double perovskite WCrCa2O6 was studied in r²SCAN+U, where its mass density equals 6.01 g/cm3.
Dy4NiGa12 (Im-3m) was studied in DFT (r2SCAN), where its mass density equals 8.36 g/cm3, its decomposition energy ΔEd (compound minus competing phases) equals 14 meV/atom and its total density of states (TDOS) at EF equals 0.17 per eV per atom.
zirconium digermanide (ZrGe2) (Cmcm) was studied in DFT (PBEsol), where its mass density equals 7.37 g/cm3, its decomposition energy ΔEd (compound minus competing phases) equals -98 meV/atom and its total density of states (TDOS) at EF equals 0.27 per eV per atom.
Within DFT (r2SCAN), Ca4SiN4 (P21/c) is found to have a mass density of 3.04 g/cm3, a decomposition energy ΔEd (compound minus competing phases) of -8 meV/atom and a cohesive energy of 4.83 eV atom⁻¹.
Na12Co4C4O28P3Se (P1) was studied in r²SCAN+U, where its mass density equals 3.22 g/cm3 and its decomposition energy ΔEd (compound minus competing phases) equals 37 meV/atom.
Zr2N2Se (P63/mmc) was studied in DFT (r2SCAN), where its mass density equals 6.27 g/cm3, its decomposition energy ΔEd (compound minus competing phases) equals -155 meV/atom and its cohesive energy equals 6.58 eV atom⁻¹.
CrBi8Sb3S16Br4 (C2/m) was studied in r²SCAN+rVV10, where its mass density equals 6.28 g/cm3, its decomposition energy ΔEd (compound minus competing phases) equals 34 meV/atom and its cohesive energy equals 3.25 eV atom⁻¹.
SnAu4P10 (R3m) was studied in DFT (r2SCAN), where its mass density equals 6.88 g/cm3, its decomposition energy ΔEd (compound minus competing phases) equals 1 meV/atom, its cohesive energy equals 3.52 eV atom⁻¹ and its total density of states (TDOS) at EF equals 0.03 per eV per atom.
Mo2BiAgO8 (C2/m) was studied in r²SCAN+rVV10, where its mass density equals 6.80 g/cm3, its decomposition energy ΔEd (compound minus competing phases) equals 25 meV/atom and its cohesive energy equals 5.15 eV atom⁻¹.
Within DFT (r2SCAN), Sn2Rh2Ti (P-3m1) is found to have a mass density of 8.93 g/cm3, a decomposition energy ΔEd (compound minus competing phases) of 48 meV/atom, a cohesive energy of 5.02 eV atom⁻¹ and a total density of states (TDOS) at EF of 0.10 per eV per atom.
Au3Sc2Li (P-3m1) was studied in DFT (r2SCAN), where its mass density equals 10.47 g/cm3, its decomposition energy ΔEd (compound minus competing phases) equals 5 meV/atom, its cohesive energy equals 4.06 eV atom⁻¹ and its total density of states (TDOS) at EF equals 0.52 per eV per atom.
Pb31SnSe32 (Pm-3m) was studied in r²SCAN+rVV10, where its mass density equals 8.15 g/cm3, its decomposition energy ΔEd (compound minus competing phases) equals 2 meV/atom and its cohesive energy equals 3.57 eV atom⁻¹.
GaLa3 (Pm-3m) was studied in DFT (PBEsol), where its mass density equals 7.15 g/cm3, its decomposition energy ΔEd (compound minus competing phases) equals 36 meV/atom and its total density of states (TDOS) at EF equals 1.33 per eV per atom.
AlZn4Ag8 (C2/m) (nonmagnetic calculation) was studied in DFT (r2SCAN), where its mass density equals 9.18 g/cm3, its cohesive energy equals 2.52 eV atom⁻¹ and its total density of states (TDOS) at EF equals 0.245 per eV per atom.
Within DFT (PBEsol), Cs3CdTe3 (C2/m) is found to have a mass density of 4.92 g/cm3 and a decomposition energy ΔEd (compound minus competing phases) of 45 meV/atom.
AlFe7 (I4/mmm) was studied in r²SCAN+rVV10, where its mass density equals 7.39 g/cm3, its decomposition energy ΔEd (compound minus competing phases) equals 4 meV/atom, its cohesive energy equals 4.87 eV atom⁻¹ and its total density of states (TDOS) at EF equals 0.42 per eV per atom.
Within r²SCAN+rVV10, InGeSe3 (P-31m) is found to have a mass density of 5.50 g/cm3, a decomposition energy ΔEd (compound minus competing phases) of -41 meV/atom and a cohesive energy of 3.48 eV atom⁻¹.
Within r²SCAN+rVV10, Pd3Te4 (R-3m) is found to have a mass density of 8.46 g/cm3, a decomposition energy ΔEd (compound minus competing phases) of 32 meV/atom, a cohesive energy of 3.67 eV atom⁻¹ and a total density of states (TDOS) at EF of 0.38 per eV per atom.
MoBr2Cl (Pmmn) was studied in r²SCAN+U+rVV10, where its mass density equals 4.23 g/cm3 and its decomposition energy ΔEd (compound minus competing phases) equals 38 meV/atom.
WSn7Ag16Te8S16 (Fmm2) was studied in r²SCANh, where its mass density equals 5.47 g/cm3 and its decomposition energy ΔEd (compound minus competing phases) equals 79 meV/atom.
Within DFT (r2SCAN), Gd3Y3Fe23 (R3m) is found to have a mass density of 7.53 g/cm3, a decomposition energy ΔEd (compound minus competing phases) of -4 meV/atom, a cohesive energy of 4.56 eV atom⁻¹ and a total density of states (TDOS) at EF of 0.35 per eV per atom.
Within r²SCAN+rVV10, Ga3CoHoGe (I4mm) is found to have a mass density of 8.32 g/cm3, a decomposition energy ΔEd (compound minus competing phases) of 14 meV/atom and a total density of states (TDOS) at EF of 0.24 per eV per atom.
PdIr5 (Cmmm) was studied in DFT (r2SCAN), where its mass density equals 20.66 g/cm3, its decomposition energy ΔEd (compound minus competing phases) equals 90 meV/atom, its cohesive energy equals 6.50 eV atom⁻¹ and its total density of states (TDOS) at EF equals 1.09 per eV per atom.
Within r²SCAN+rVV10, MoSb7As24Te48 (Cm) is found to have a mass density of 5.92 g/cm3, a decomposition energy ΔEd (compound minus competing phases) of 34 meV/atom and a cohesive energy of 2.75 eV atom⁻¹.